Computed values

Calculations on monoclinic Hf$_{0.5}$Zr$_{0.5}$O$_2$, space group P21/c, anion-doped with nitrogen (9.38% of anion sites) and containing 4.69% compensating oxygen vacancies (stress-free, Hf$_{16}$Zr$_{16}$O$_{55}$N$_6$ SQS supercell, one configuration) with r2SCAN (remark: not checked against measurements) yield a shortest edge of the pseudocubic cell of 5.172 Å, a middle edge of the pseudocubic cell of 5.179 Å and a longest edge of the pseudocubic cell of 5.317 Å.

With r2SCAN+rVV10, we obtain for Mg-doped tetragonal (P42/nmc) HfO$_2$ with Mg on 3.12% of cation sites and compensating vacancies on 1.56% of O sites (polar-phase (001) in-plane lattice, ε$_∥$ = -2%, this phase in its lowest-energy epitaxial orientation, single quasirandom Hf$_{31}$MgO$_{63}$ supercell) (remark: not checked against measurements) a shortest edge of the pseudocubic cell of 4.915 Å, a middle edge of the pseudocubic cell of 5.118 Å and a longest edge of the pseudocubic cell of 5.190 Å.